First-principles data

Formula & System & Functional & Remark & Result \\
\hline
O-vacancy defect near the interface of an amorphous SiO$_{2}$ film on amorphous InGaZnO$_{4}$ & depth in a-InGaZnO$_{4}$ = 2.2 Å, relative to interface 1 & TASK & one site in one model; the glass itself may hold the carrier; a lower structure may be missing; the same calculation in HSE06 missed its lab check & +2/0 CTL referenced to the VBM of amorphous InGaZnO$_{4}$ 1.69 eV \\
an O vacancy near the interface of amorphous Al2O3 on amorphous InGaZnO4 & 1.4 Å into the amorphous Al2O3 from interface 2, at a site bonded to 3 Al & TASK & one site in one model; one charge is only metastable; a nearby site is lower; a lower state of another sort isn't counted; not converged with the cell's size; a lower structure may be missing; the same calculation in HSE06 missed its lab check & +2/+1 CTL referenced to the VBM of amorphous InGaZnO$_{4}$ 3.84 eV; +2/0 CTL referenced to the VBM of amorphous InGaZnO$_{4}$ 2.77 eV \\